Crystal & Symmetry & Case & Method & Remark & Result \\
\hline
elementary step SiOH* + * → OH* + Si* on W(110) & - & - & optB88-vdW//rev-vdW-DF2 & the same calculation in rev-vdW-DF2 missed its lab check & activation barrier from the adsorbed reactant 0.79 eV \\
hexagonal indium nitride & - & hydrogen on the nitrogen site, q = +2, defect density 1×10²⁰ cm⁻³, without phonon-carrier scattering, orientational average & HSE06 (partly with r2SCAN force constants) + T-matrix and Boltzmann transport & the same calculation in r2SCAN missed its lab check on dopants that give free carriers; the defect's scattering is probably a little low; rough, as an atom is too loosely held to be harmonic & reduction of the lattice thermal conductivity at 300 K 68 %; added thermal resistivity at 300 K 16 m K/kW \\
monoclinic P21/c Hf$_{0.5}$Zr$_{0.5}$O$_{2}$ with 6.25% cation-site Gd doping and 1.56% of O sites vacant for charge compensation & - & -1% biaxial strain relative to the polar phase's (001) plane, lowest-energy orientation for this phase, one Hf$_{15}$Zr$_{15}$Gd$_{2}$O$_{63}$ SQS cell & r2SCAN+rVV10 & not checked against measurements & shortest edge of the pseudocubic cell 5.007 Å; middle edge of the pseudocubic cell 5.216 Å; longest edge of the pseudocubic cell 5.344 Å \\
monoclinic zirconia & P2$_{1}$/c & arsenic on the zirconium site, q = -1, defect density 1×10²⁰ cm⁻³, without phonon-carrier scattering, orientational average & r2SCAN + T-matrix and Boltzmann transport & this method missed its lab check on dopants that give free carriers; the defect's scattering is probably a little low; the host's anharmonic force constants fit less well than usual & lattice thermal conductivity at 300 K (with only the defect's force-constant change) 9.63 W/(m K) \\
CHCHC(C)O + O → CCHC(C)O + OH reaction with all species adsorbed on Ru(10$\bar{1}$5) & - & - & harmonic transition-state theory on optB88-vdW//rev-vdW-DF2 & the same calculation in rev-vdW-DF2 missed its lab check on barriers & log10 of the forward rate constant in s⁻¹ (200 °C, per site at unit coverages) -0.2; log10 of the forward rate constant in s⁻¹ (300 °C, per site at unit coverages) 2.1; log10 of the forward rate constant in s⁻¹ (400 °C, per site at unit coverages) 3.8; log10 of the backward rate constant in s⁻¹ (300 °C, per site at unit coverages) 2.3 \\
native cobalt oxide, modelled as wurtzite CoO(0001) with 5.7 bridging OH/nm² & - & reaction Ru(tmm)(CO)3 → C7H5O3Ru* + H* (by C-H scission, and then H2O leaves to the gas; Ru(tmm)(CO)3 = tricarbonyl(trimethylenemethane)ruthenium) at a full inhibitor layer of acetic acid (bound by AcOH + OH* → C2H3O2* + H2O; 5.7 per nm²), less one molecule per cell,, A = 1.40 nm², P = 10 Pa & transition-state theory on HSE06-D3(BJ)//r2SCAN+rVV10 & not checked against measurements; from a constrained structure, not a true saddle; the highest top is that of the by-product's leaving; the true top may be higher; with estimated vibrations & log10 of the net rate per site in s⁻¹, ignoring competing reactions (150 °C) -18.6; log10 of the net rate per site in s⁻¹, ignoring competing reactions (250 °C) -15.2; log10 of the net rate per site in s⁻¹, ignoring competing reactions (350 °C) -12.8 \\
w-aluminum nitride & - & vacancy–carbon defect pair ($\mathrm{V_{N}}$–$\mathrm{C_{N}}$), charge +3, spin 1/2, about Cs symmetry, nucleus: C with 4 Al at 1.89 to 2.08 Å, part of the defect and with the most spin & r2SCAN on HSE06 geometries & in a test radical the isotropic part was over 25% off the all-electron value & isotropic ¹³C hyperfine coupling a 71.5 MHz; axial ¹³C hyperfine coupling b (A∥ = a + 2b) 55.4 MHz \\
gaseous GaF2Br & - & name: bromodifluorogallium & B2GP-PLYP-D3(BJ)//ωB97X-D3(BJ) & - & vertical ionization energy 11.87 eV \\